DFT results

rVV10 run on Zn6Cd3Mg3Se8S4 (Cm) (remark: doubtful: it includes the strain energy of another functional's geometry) finished: energy of mixing from MgCdZn2S4 and MgCdZn2Se4 in the P3m1 structure = 3.108 meV/atom